Computed values

LiYbAg2SbP (P3m1), 1 + 1 superlattice / MS0 (remark: doubtful: it includes the strain energy of another functional's geometry) / enthalpy of formation -0.56 eV per atom
molybdenum phosphide (Pnma) / r2SCAN (remark: doubtful: the average over energy may be far from the value at the Fermi level itself, and can even change the other way) / density of states within about 0.4 eV of the Fermi energy 0.541 states/eV per atom
Gd2VAsO8 (Pmma), 2 + 2 superlattice / PBEsol / density ρ 5.825 g/cc / ⟨d_NN⟩ 1.807 Å / a-axis length 7.163 Å / b lattice parameter 7.163 Å / lattice constant c 6.316 Å / avg. distance from V to its 4 NNs 1.709 Å
Sc4CoZnGa2 (R-3m) / SevenNet-0 (machine-learned potential) / bulk elastic modulus 84 GPa
tin disulfide (I-42d) / PBEsol / V/N 27.5 Å3/atom
Pd4Au (Immm) / PBEsol / V/N 15.0 Å3/atom
SrLaCo (Cmcm) / r2SCAN+rVV10 / enthalpy of formation 0.13 eV per atom
NaCuMnTeSe (P3m1), 2 + 2 superlattice / SevenNet-0 (machine-learned potential) / enthalpy of formation -0.47 eV per atom
Ni3Cd (P63/mmc) / rev-vdW-DF2 (remark: doubtful: it includes the strain energy of another functional's geometry) / enthalpy of formation 0.10 eV per atom
SrCaMgGa7 (P-4m2), 2 + 2 superlattice / PET-OMat-S (machine-learned potential) / enthalpy of formation -0.39 eV per atom
NbWS4 (R-3m), 2 + 2 superlattice / r2SCAN+D3(BJ) / enthalpy of formation -0.94 eV per atom
Cu3Ag3Al2 (P2_1/m), 2 + 2 superlattice / r2SCAN+rVV10 / enthalpy of formation -0.05 eV per atom
CrMoP2 (P-3m1), 1 + 1 superlattice / HSE06 / V/N 13.0 Å3/atom
YScTi4Co2 (P-1), 2 + 2 superlattice / MACE-MPA-0 (machine-learned potential) / V/N 17.6 Å3/atom
MgZnSbN3 (Cm), 1 + 1 superlattice / HSE06 / V/N 13.2 Å3/atom
BaSrMg2O8 (C2), 1 + 1 superlattice / HSE06 / avg. distance from Sr to its 8 NNs 2.535 Å / avg. distance from Ba to its 8 NNs 2.653 Å